DFT results

GLLB-SC gives a sheet of HfPtS3Se (Pm) (1 layer) a direction-averaged hole mass mh (harmonic mean) of 0.652 m_e.